Computed values

Crystal; Space group; Case; Method; Mean atomic volume [Å3/atom]
MoSbBi; I4/mmm, No. 139; -; r2SCAN+D3(BJ); 25.1
Rb2Zn2OSeS; Cm; -; MACE-MPA-0 (machine-learned potential); 24.2
Ca3Zn2Ga; P4/mmm, No. 123; -1% biaxial strain in the (100) plane; HISS; 25.1
LaZrPt2Ge2; P-3m1, No. 164; -; r2SCAN; 20.2
Tl4As3Bi; P-43m; -; MACE-MPA-0 (machine-learned potential); 34.0
NbMoPt6Zn4; I4/mmm; -; PBEsol; 14.5
In4BSb5; Imm2, No. 44; +0.5% biaxial strain in the (001) plane; r2SCAN+D4+SOC; 31.0
HfZrTiSe6; P312, No. 149; -; vdW-DF-C09; 23.4
TiNbMn4; F-43m, No. 216; -; PBEsol; 12.5
W2SnS5Te; Cm, No. 8; -; optPBE-vdW; 22.9
Ca4TeSeF4; Cmmm, No. 65; -; r2SCAN+D3(BJ); 18.2
Cs2FeGeTe4; I-42m, No. 121; -; HSE06; 38.7